Simulation summary

| Crystal | Space group | Method | Formation energy from the elements [eV per atom] |
|---|---|---|---|
| SrHgB2O5 | P-1 | r2SCAN | -2.31 |
| TaPtGa | F-43m | r2SCAN | -0.69 |
| NaIn$_{2}$GaSe$_{3}$ | Pnnm | HSE06+D3 | -0.74 |
| La$_{2}$GaN$_{3}$ | C2/c | r²SCANh | -1.28 |
| dysprosium borate | Pnma | r2SCAN | -3.33 |
| Ti2WB2C2 | P-6m2 | r2SCAN | -0.71 |
| NaLi$_{2}$In$_{3}$Se$_{3}$S$_{3}$ | P31m | r²SCAN+rVV10 | -1.02 |
| Sc$_{6}$O$_{5}$N | P4/mmm | r2SCAN | -3.00 |